DFT results

We ran r²SCAN+rVV10//rev-vdW-DF2 on P adatom layer on the (111) face of rhodium (surface cell area 1.01 nm²) (remark: the slab's lower magnetic state isn't used) and found that its E_f per adsorbate at 13.9 nm⁻² (average, referenced to PH3(g) and H2(g)) is -1.29 eV and its E_f per adsorbate at 15.9 nm⁻² (average, referenced to PH3(g) and H2(g)) is -1.11 eV. We ran a collision-limit estimate on PBE0-D3(BJ) on the gas-phase reaction InH → In + H (remark: not checked against measurements; spin-orbit coupling is treated only roughly) and found that its upper bound on log10(k∞/s⁻¹) at 200 °C is -10.7, its upper bound on log10(k∞/s⁻¹) at 300 °C is -6.2 and its upper bound on log10(k∞/s⁻¹) at 400 °C is -3.1.